Simulation summary

(110) surface of tungsten carrying 0.9 Cl per nm² on the terrace, etch step *WOCl2 + *Cl → WOCl3(g) (the W is an adatom, and takes Cl from the terrace), 1.13 nm² cell
functional: RPBE//r2SCAN+rVV10
remark: not checked against measurements
reaction energy to the adsorbed products, before desorption: 1.10 eV
reaction energy to the adsorbed product in its most stable configuration found: 0.83 eV

Ti(NH2)Br2* dissociation to Ti(NH2)Br* + Br* on the TiN(100) surface exposing both N and Ti
functional: rev-vdW-DF2
remark: this method puts whole depositions too far uphill
reaction energy with each species adsorbed separately: 0.64 eV

the reaction NH3* → NH2* + H* on Mo(111)
functional: r2SCAN+rVV10//rev-vdW-DF2
remark: not checked against measurements
reaction energy with each species adsorbed separately: -0.80 eV

reaction NbCp(CO)4* → Nb(CO)4* + (Cp)* on Si-terminated NbSi2(10-12)
functional: optB88-vdW//rev-vdW-DF2
remark: this method puts whole depositions too far uphill; the surface itself rearranges
reaction energy with each species adsorbed separately: -0.58 eV

transfer of one nitrogen atom from adsorbed NH2N to the Mo/N-terminated β-Mo2N(001) surface to leave adsorbed NH2
functional: RPBE//rev-vdW-DF2
remark: not checked against measurements
reaction energy with each species adsorbed separately: -1.75 eV

reaction H2* + Cl* → HCl* + H* on Si-terminated ZrSi2(021) (axes c < a < b)
functional: optB88-vdW//rev-vdW-DF2
remark: not checked against measurements
reaction energy with each species adsorbed separately: 1.02 eV

pristine Ru(0001), reaction Hf(NO3)4 → HfN4O12* (with its ring open) at a full inhibitor layer of bis(dimethylamino)dimethylsilane (bound by SiMe2(NMe2)2 → SiC6H17N2* + ½ H2; 1.9 per nm²), less one molecule per cell,, 1.57 nm² cell
functional: optB88-vdW//r2SCAN+rVV10
remark: not checked against measurements; other bonds change too
E(adsorbed products) − E(separated reactants): -6.73 eV

H atom transfer from adsorbed CH3CH(CH2)CH3 to the Al-terminated RuAl(100) surface, leaving CH3C(CH2)CH3*
functional: r2SCAN+rVV10//rev-vdW-DF2
remark: not checked against measurements
reaction energy with each species adsorbed separately: 0.73 eV

amorphous SiO2 with 4.1 OH/nm², reaction O-H* + MoCl5 → O-MoCl4* + HCl at a full inhibitor layer of trimethoxy(propyl)silane (bound by Si(nPr)(OMe)3 + H* → SiC5H13O2* + CH4O; 2.8 per nm²), 1.45 nm² cell
functional: optB88-vdW//r2SCAN+rVV10
remark: not checked against measurements; one patch of a glass that a learned potential made; the slab has a lower form
energy of the separated products relative to the separated reactants: 1.50 eV

the reaction IrCl3* + AlH2* → AlH2Cl* + IrCl2* on Ir(111)
functional: RPBE//rev-vdW-DF2
remark: this method puts whole depositions too far uphill; a bond is so stretched that an adsorbate may be little more than its pieces
reaction energy with each species adsorbed separately: -1.64 eV

otherwise clean Si(001)-2×1, with its top three layers of Ge, reaction H* + H* → H2(g) (recombinative desorption) at neighbouring atoms of two dimers in one row (Ge-H and Ge-H), 2.36 nm² cell
functional: RPBE//r2SCAN+rVV10
remark: not checked against measurements; a state with two lone dangling bonds may have a lower, spin-polarized form
ΔE_rxn (separated products): 0.41 eV
reaction energy to the adsorbed products, before desorption: 0.68 eV

CHOH* decomposition to CH* + OH* on an Al-terminated γ-TiAl(110) slab
functional: RPBE//rev-vdW-DF2
remark: not checked against measurements
reaction energy with each species adsorbed separately: -2.05 eV